According to r²SCAN+rVV10, the reaction [C5H14NSi]* + AlMe3 → Me* + [C5H14NSi]AlMe2* (AlMe3 = trimethylaluminium) at a full inhibitor layer of (dimethylamino)trimethylsilane (bound by SiMe3(NMe2) → SiC5H14N* + ½ H2; 1.9 per nm²) on bare Ru(0001) slab (slab cell with a surface area of 1.57 nm²) (remark: an unconfirmed saddle) has a reacting Al-N distance at the transition state of 1.96 Å, a reacting Al-C distance at the transition state of 3.05 Å and a reacting C-Ru distance at the transition state of 2.21 Å.